DFT results

According to PBEsol, the band of the rock of CH3 bonded to C (mixed with the rock of CH2 bonded to C and O; the 3rd highest in wavenumber of 3 such; one mode per cell) at the reacting site after the step O-H* + SiMe3(OEt) → O-SiMe2(OEt)* + CH4 on Q³ α-cristobalite SiO₂(101) surface (4.9 SiOH nm⁻²) (computational cell 1.6 nm² in area) (remark: not checked against measurements; the product may have lower forms; rough, from few k-points) has a sum of the two in-plane components of the infrared intensity per cell of 13 km/mol.